We ran optB88-vdW on the (001) surface of Pd5Se2 (space group C2/c) (8.2 Å film) (remark: doubtful: it includes the strain energy of another functional's geometry) and found that its specific surface energy is 0.97 J/m2.

We ran PBEsol on a tetragonal Pt$_{2}$Ir$_{2}$La$_{2}$P$_{3}$(100) slab (space group I-4m2) (4.1 Å slab) and found that its specific surface energy is 1.61 J/m2.